orthorhombic SrSc₂Te₄ (Pnma, orthorhombic) was studied in r2SCAN+rVV10, where its volume equals 30.6 Å³ per atom.

Within DFT-r2SCAN, cubic Zr₆In₂N (Fm3̄m, cubic) is found to have a volume of 20.3 Å³ per atom.

Within DFT-r2SCAN, tetragonal BaCr₂P₂ (I4/mmm, tetragonal) is found to have a volume of 20.6 Å³ per atom.

orthorhombic Ho₂Co₃Ga₉ (Cmcm, orthorhombic) was studied in DFT-r2SCAN, where its volume equals 15.2 Å³ per atom.